DFT results

| crystal | theory | remark | density ρ [g cm⁻³] | Young's modulus E [GPa] | mean coordination number | average bond length [Å] | E$_{form}$ [eV atom⁻¹] |
|---|---|---|---|---|---|---|---|
| Sb$_{5}$Se$_{61}$S$_{34}$ glass | r²SCAN+rVV10 | a learned potential made the glass | 3.640 | 12.0 | 2.05 | 2.302 | 0.0816 |